Within an optimally tuned hybrid, V2O5 in P4 is found to have a computed band gap of 2.74 eV. Measurements on V2O5 (Pmmn) find a band gap of 2.1 eV.

Within B3LYP, SrGe3Se4 in R3m is found to have a computed band gap of 1.95 eV.